| Formula | Space group | Case | Theory | Bader charge of the Pb atom in charge state +1 [e] | Bader charge of the Pb atom in charge state -1 [e] |
|---|---|---|---|---|---|
| cubic cuprous oxide | Pn$\bar{3}$m | $\mathrm{Pb_{Cu}}$ center | r²SCAN | 0.87 | 0.34 |